compound, space group, system, theory, relaxation volume in a 216-site supercell [Å^3], shortest defect–Au distance [angstrom], "Q_Bader(Ir), defect atom [e]"
gold, #225, Ir_Au center, DFT (r2SCAN), -4.0, 2.88, 0.00